- ordered Sr0.5Ca1.5Rh3Zn (space group R3m, no. 160): rev-vdW-DF2 (remark: doubtful: it includes the strain energy of another functional's geometry) ΔE_mix vs. R-3m Sr2Rh3Zn and R-3m Ca2Rh3Zn 4.943 meV per atom